| Crystal | Symmetry | Theory | Result |
|---|---|---|---|
| Mn3 Si1 Ti2 | #194 | r²SCAN | free-carrier plasma energy without interband screening 2.48 eV; lowest-energy plasmon 19.20 eV; localised surface plasmon Q factor (−ε1/ε2) for 633 nm light 0.00; solar absorptance at zero transmittance 41 %; daylight transmittance of a 10 nm film 19 %; average imaginary part of the interband relative permittivity (800–2500 nm) 44 |
| Ac3 Ge1 Se2 | #71 | r2SCAN+rVV10 | E_form -1.85 eV per atom |
| Ag1 Ba1 Sr1 | #107 | r²SCAN | lightness in the CIE L*a*b* color space 79; CIE a* 5; CIELAB b* 15; CIE 1976 a,b chroma 15 |
| Ba3CaIr2O9 | C2/c | HSE06 | highest Ir on-site moment magnitude within atom-centered spheres 0.55 μB; highest O on-site moment magnitude within atom-centered spheres 0.12 μB |
| Co1 Sr1 Zn3 | #221 | r²SCAN | distance between the nearest cobalt and zinc atoms 2.32 Å; distance between the nearest strontium and zinc atoms 3.28 Å |
| Li1 Nd1 O1 Se1 | #129 | r2SCAN shifted to the HSE06 gap | index of refraction at 589 nm for light polarized perpendicular to the c-axis 2.37; index of refraction along c at a wavelength of 589 nm 2.27 |
| Ca1 Ga1 Pd1 Zn1 | #160 | r²SCAN | E_form -0.57 eV per atom |
| CaMg9Au3 | C2/m | r²SCAN | elastic stiffness C11 96.4 GPa; elastic stiffness C12 34.9 GPa; elastic stiffness C13 39.5 GPa; elastic stiffness C22 82.0 GPa; elastic stiffness C23 48.1 GPa; elastic stiffness C33 87.9 GPa |
| Fe2 Re3 | #213 | r²SCAN | net magnetization 0.67 T; spin polarisation at the Fermi level -16 % |
| Y4ZnPTe2 | P2/m | r2SCAN+rVV10 | mean energy of the filled tellurium 5s states measured from the Fermi level -12.18 eV; n(Te 5p) per atom summed over filled states 4.5; mean energy of the filled tellurium 5p states measured from the Fermi level -3.80 eV |
| TlBa2InO5 | Ima2 | r²SCAN | energy separation ΔE to the next valence band 0.48 eV |
| Ni1 Pt5 V4 | #123 | r²SCAN | n(V 3d) per atom summed over filled states 3.9; mean energy of the filled vanadium 3d states measured from the Fermi level -1.95 eV; n(Ni 3d) per atom summed over filled states 8.8; mean energy of the filled nickel 3d states measured from the Fermi level -1.61 eV; n(Pt 5d) per atom summed over filled states 8.9; mean energy of the filled platinum 5d states measured from the Fermi level -4.29 eV |
| Sc2RuGeSi | C2/m | r²SCAN | lightness in the CIE L*a*b* color space 73; CIE a* 2; CIELAB b* -1; CIE 1976 a,b chroma 3 |
| Al1 Ga5 La2 | #38 | r²SCAN | DOS at the Fermi level 0.30 per eV per atom |
| Ba1 Ge2 Ru2 Sr1 | #99 | r²SCAN | reflectivity for light of wavelength 450 nm 37 %; reflectivity for light of wavelength 550 nm 38 %; reflectivity for light of wavelength 633 nm 41 %; reflectivity for light of wavelength 650 nm 40 % |
| Co2 Ge1 La1 | #194 | r²SCAN | E_form -0.28 eV per atom |